First-principles data

r2SCAN meta-GGA predicts that LaCoSi (210) [P2₁3] (spin-unpolarized) has a surface energy of 1.40 J/m².

r2SCAN meta-GGA gives SnGe₂₅Si₁₄ (121) [P4̄] (remark: may be polar) a surface energy of 1.33 J/m².

r2SCAN meta-GGA predicts that cubic vanadium monocarbide (100) has a surface energy of 1.34 J/m². In experiments on VC (Fm-3m), the mean surface energy is 1.35 J/m².

r2SCAN meta-GGA predicts that LaMgZnTaO₆ (001) [P4₂/n] has a surface energy of 1.35 J/m².

r2SCAN+U gives manganese(II) orthovanadate (110) [P4₃32] a surface energy of 0.97 J/m².

r2SCAN meta-GGA gives the (12-1) surface of CaCu2ZrO4 [P2/c] a surface energy of 0.81 J/m².

r2SCAN meta-GGA predicts that Mn₄FeGe₃ (101̄0) [P3̄1m] has a surface energy of 1.37 J/m².

r2SCAN meta-GGA predicts that scheelite-type dysprosium orthoniobate (112) has a surface energy of 1.21 J/m².

r2SCAN meta-GGA gives AgPbZn₂(AsO₄)₃ (221̄) [C2/c] (remark: may be polar) a surface energy of 0.59 J/m².

r2SCAN meta-GGA predicts that the (0001) surface of Ti14Nb5O4N17 [P3m1] has a surface energy of 0.04 J/m².

r2SCAN+rVV10 predicts that the (10-14) surface of Bi4TeSe4S [R-3m] has a surface energy of 0.44 J/m².

r2SCAN meta-GGA predicts that LuHf₂ZrN₅ (301̄) [Cm] has a surface energy of 1.39 J/m².

r2SCAN meta-GGA predicts that Rh₃PtGe₄ (101) [Pm] has a surface energy of 1.59 J/m².

r2SCAN+rVV10 predicts that half-Heusler HfCoSb (100) (spin-unpolarized) has a surface energy of 2.40 J/m².

r2SCAN meta-GGA predicts that type-I clathrate germanium (310) [Pm3̄n] (remark: perhaps lowered by a distortion) has a surface energy of 1.01 J/m². When Ge (Fd-3m) is measured, the surface energy is 1.06 J/m² ({111} implied).

r2SCAN meta-GGA predicts that W₃Mo (111) [Fm3̄m] has a surface energy of 3.63 J/m².